| compound | space group | system | method | remark | ⁸⁹Y hyperfine A-tensor eigenvalue of smallest magnitude [MHz] | intermediate-magnitude principal component of A(⁸⁹Y) [MHz] | yttrium-89 principal hyperfine coupling of greatest magnitude [MHz] |
|---|---|---|---|---|---|---|---|
| cubic Y₂O₃ | Ia3̄ | defect pair of substitutional Ca on the Y site and substitutional Zr on the Y site (Ca_Y–Zr_Y), charge -1, spin 1/2, on the Y site with 6 O at a mean 2.28 Å and the Y site with 6 O at a mean 2.28 Å, about C1 symmetry, nucleus: Y with 6 O at 2.24 to 2.39 Å, 3.8 Å from the atom with the most spin | hybrid DFT (HSE06) | hardly checked against measurements for such a metal; the orbital term is left out, and may be large; the isotropic part lacks core polarization | -11.6 | -12.9 | -19.3 |